Computed values

BaIn9Ir2 (P6/mmm)
functional: DFT-r2SCAN
per-axis rms displacement of Ba atoms from equilibrium at 0 K: 0.053 Å
per-axis rms displacement of Ir atoms from equilibrium at 0 K: 0.031 Å
per-axis rms displacement of In atoms from equilibrium at 0 K: 0.042 Å